Calculated properties

formula; space group; case; method; calculated band gap [eV]
InAlSb2; P-4m2; -; GW (G0W0 from LDA); 1.1
TiRuIrAl; P4mm; +3% uniaxial strain along [001], other dimensions held; HSE03; 0.0
monoclinic Pb4SnS2Te3; C2/m; -0.5% biaxial strain in the (001) plane; r²SCAN; 0.2
lautite (CuAsS); Pnma; +2% biaxial strain in the (001) plane, other dimensions held; revTPSS; 0.0